{"formula": "NbPt8", "sg": "I4/mmm, tetragonal", "xc": "SevenNet-l3i5 (machine-learned potential)", "arithmetic mean of the Voigt and Reuss shear moduli [GPa]": 53.33, "polycrystalline Young's modulus (Hill) [GPa]": 148.8, "C11 [GPa]": 315.3, "C12 [GPa]": 177.4, "C13 [GPa]": 212.1, "C33 [GPa]": 294.5}
{"formula": "Cs6K4CuAgSb4", "sg": "P2/m", "xc": "SevenNet-0 (machine-learned potential)", "arithmetic mean of the Voigt and Reuss shear moduli [GPa]": 6.69, "polycrystalline Young's modulus (Hill) [GPa]": 17.27, "maximum phonon frequency at Γ (simulation cell) [cm⁻¹]": 211.0, "ΔH_mix relative to Cs3K2AgSb2 (R-3m) and Cs3K2CuSb2 (R-3m) [meV/atom]": -0.535, "VRH Poisson's ratio": 0.291, "longitudinal sound speed in the polycrystalline material [km s⁻¹]": 2.405}
{"formula": "SnGeSe2Te2", "sg": "P1, triclinic", "xc": "PET-MAD-S 1.6 (machine-learned potential)", "arithmetic mean of the Voigt and Reuss shear moduli [GPa]": 10.26, "polycrystalline Young's modulus (Hill) [GPa]": 25.57, "maximum phonon frequency at Γ (simulation cell) [cm⁻¹]": 266.7, "VRH Poisson's ratio": 0.246, "longitudinal sound speed in the polycrystalline material [km s⁻¹]": 2.462, "shear sound speed (polycrystalline) [km s⁻¹]": 1.429}
{"formula": "Cd5HgSe6", "sg": "P31m", "xc": "r²SCAN", "arithmetic mean of the Voigt and Reuss shear moduli [GPa]": 14.54, "polycrystalline Young's modulus (Hill) [GPa]": 39.85, "ΔH_mix relative to CdSe (P63mc) and HgSe (P63mc) [meV/atom]": 2.342, "VRH Poisson's ratio": 0.371, "longitudinal sound speed in the polycrystalline material [km s⁻¹]": 3.466, "shear sound speed (polycrystalline) [km s⁻¹]": 1.571}